Simulation summary

| compound | symmetry | case | functional | result |
|---|---|---|---|---|
| CsCl-type ruthenium monosilicide | - | Ir-on-Ru substitution, site fraction 1/16 | r2SCAN | average DOS within approximately ±0.4 eV of the Fermi level 0.205 states/eV per atom |
| KBiSeTe (11-20) surface | R3m | film 10.9 angstroms in thickness | HISS+SOC | calculated lowest direct band-gap energy E$_{dir}$ 1.212 eV |